DFT results

When Cr_Zr in monoclinic zirconia (P21/c) (μ_tot(q = -1) = 3 μB, μ_tot(q = -2) = 4 μB) is calculated with r2SCAN (remark: this method missed its lab check), the (2-/-) CTL above the VBM is 3.97 eV and the (2-/-) CTL below the CBM is 0.18 eV.